Calculated properties

amorphous GaZnO_x (Ga/Zn = 5/1), Ga atom (bonded to 4 O at 1.83 to 1.90 Å), melt-quench model no. 4, without defects by LAK on r2SCAN geometries (remark: such values missed their lab check; a learned potential made the glass) => gallium-71 quadrupolar coupling C_Q 26.9 MHz
mono-H-terminated Ge(110), one H per top-layer Ge, etch step Br2(g) → Br (held as an anion, near the surface but with no covalent bond to it) + Br (on the site's own Ge and its neighbour Ge), with the surface's Ge-Ge parted (the first reaction of Br2 near the Ge-Ge back bond of (*Ge)(*GeH)2GeBr), cell area 1.36 nm² by HSE06-D3(BJ)//r2SCAN+rVV10 (remark: not checked against measurements) => energy of adsorption before the reaction step (negative if bound) -0.42 eV, ΔE from the separated reactants to the product 0.23 eV
decomposition of cyclo[C(CH3)(SiI)CHCHCHCH]* to (MeCp)* + SiI* over Sc/Si-terminated ScSi(010) (axis convention c < a < b) by optB88-vdW//rev-vdW-DF2 (remark: the same calculation in rev-vdW-DF2 missed its lab check; the path may rise further; the barrier may be far too high, as the path may not begin at the reactant's lowest pose; only an estimate, as no saddle converged; further bonds break past the saddle) => forward activation barrier from the adsorbed reactant 0.81 eV
Mo3Al (Pm-3n), Co on Mo's site by DFT (r2SCAN) (remark: not checked against measurements) => defect formation energy of dissolved Co, chemical potentials fixed by bulk Co and bulk Mo 1.24 eV
amorphous Ga2O3 (a-Ga2O3), O atom (bonded to 3 Ga at 1.83 to 2.04 Å), melt-quench model no. 8, without defects by r2SCAN with semicore states (remark: such values missed their lab check; a learned potential made the glass) => NQCC C_Q for ¹⁷O 5.37 MHz
IrAl (Pm-3m), freestanding 2.44-nm-diameter nanowire oriented along the [100] direction, wire stoichiometry Al52Ir52, 104 atoms in the 1D unit cell by DFT (r2SCAN) (remark: this method missed its lab check on elements' work functions) => work function Φ 4.30 eV
gas-phase dissociative ionization e⁻ + TeH(NHtBu) → Te(NHtBu) + H⁺ + 2 e⁻ by ωB97M-V//ωB97X-D3(BJ) (remark: not checked against measurements) => reaction threshold energy from thermochemistry at 0 K 15.98 eV
dissociation step *RuO(OH) → *RuO + *OH on the (110) facet of RuAl terminated by both Al and Ru by optB88-vdW//rev-vdW-DF2 (remark: this method puts whole depositions too far uphill) => reaction energy relative to isolated adsorbed species, without coadsorbate interactions 0.34 eV
amorphous InZnO_x (In/Zn = 5/1), O atom (bonded to 4 In at 2.13 to 2.23 Å), melt-quench model no. 7, without defects by r2SCAN with semicore states (remark: such values missed their lab check; a learned potential made the glass; the sign means little, as η is near 1) => NQCC C_Q for ¹⁷O 2.21 MHz
low quartz (silicon(IV) oxide), Zr–C defect pair (Zr(Si)–C(Si)), ground-state structure at each charge state q by DFT (r2SCAN) (remark: not checked against measurements) => lowest eigenvalue of the elastic dipole tensor in charge state 0 (positive for lattice expansion) -6.4 eV, intermediate eigenvalue of the elastic dipole tensor in charge state 0 (positive for lattice expansion) -1.8 eV, maximum eigenvalue of the elastic dipole tensor P_ij for q = 0 (positive = expansive) 6.5 eV
tetragonal P42/nmc phase of Hf0.5Zr0.5O2 with Gd (12.5% of cation sites) and Si (6.25% of cation sites), charge-balanced by vacancies on 3.12% of the O sublattice, zero stress, one Hf13Zr13Gd4Si2O62 special quasirandom structure (SQS) by hybrid DFT (HSE06) (remark: the same calculation in r2SCAN+rVV10 missed its lab check; the tetragonal cell is distorted, and is tetragonal only on average) => mean static dielectric constant at fixed strain 30.3, minimum principal static dielectric constant (clamped, constant strain) 25.5, intermediate principal value of the clamped static dielectric tensor 31.4, largest principal static relative permittivity ε^S 33.9
amorphous InZnO_x (In/Zn = 1/2), O atom (bonded to 2 In and 2 Zn; 2.73 Å from the defect) at an O vacancy (charge 0; the missing O was bonded to 1 In and 3 Zn; nearest metals Zn at 1.5 Å, Zn at 1.7 Å, Zn at 1.8 Å, In at 2.8 Å and In at 2.9 Å) by HSE06 on r2SCAN geometries (remark: such values missed their lab check; a learned potential made the glass) => NQCC C_Q for ¹⁷O 2.28 MHz
Ni2Al3 (P-3m1), freestanding 0.59-nm-diameter nanowire oriented along the [0001] direction, 10 atoms per unit cell, composition Al6Ni4, T = 300 K, transport along the wire axis by PBEsol on rescaled r2SCAN geometries (remark: not checked against measurements) => ballistic conductance G_b with E_F shifted by -0.2 eV 3.53 G₀, ballistic conductance G_b with E_F shifted by -0.1 eV 3.13 G₀, ballistic conductance G_b with E_F shifted by +0.1 eV 0.910 G₀, ballistic conductance G_b with E_F shifted by +0.2 eV 1.23 G₀
bixbyite diindium trioxide (Ia-3), Y-on-In substitution (Y(In)), In position of site symmetry C2, defect charge +2 by hybrid DFT (HSE06) => d_Y–O (2 nearest O) 2.19 angstrom, harmonic yttrium–oxygen stretch constant for the 2 closest oxygen atoms 7.3 eV/Å², d(Y–O) for the 3rd–4th nearest O atoms 2.21 angstrom, spring constant for stretching between yttrium and the 3rd to 4th closest oxygen atoms 7.2 eV/Å², interatomic distance r between Y and its 5th–6th closest O atoms 2.21 angstrom, Y–O stretching force constant for the 5th to 6th nearest O atoms 5.6 eV/Å²
C (carbon) (Fd-3m), substitutional Au (Au(C)), charge +1, spin 1, about C3v symmetry, nucleus: C with 4 C at 1.52 to 1.55 Å, 3.94 Å from the atom with the most spin, mean of 6 alike by r2SCAN on HSE06 geometries => local spin population from Voronoi analysis 0.035 electrons
tetragonal SrTiO3 (I4/mcm), Pd on Ti's site, net spin 1 μB at charge -1 and 2 μB at charge -2 by hybrid DFT (HSE06) (remark: the carrier changes its orbital on the way; depends on the cell's size; may include a distortion of the host itself; such barriers missed their lab check, and real ones can be far lower) => classical activation energy for electron capture at charge -1, from the CC diagram 0.00 eV, Marcus barrier height for electron trapping at the defect with charge -1 0.00 eV, ΔE_b for h⁺ capture (Marcus), initial charge state -2 0.23 eV